[HSE06] BaPdAg2 in R-3m, (11-20) surface, 9.3 Å film: density of states within about 0.2 eV of the Fermi level = 0.418 states/eV per atom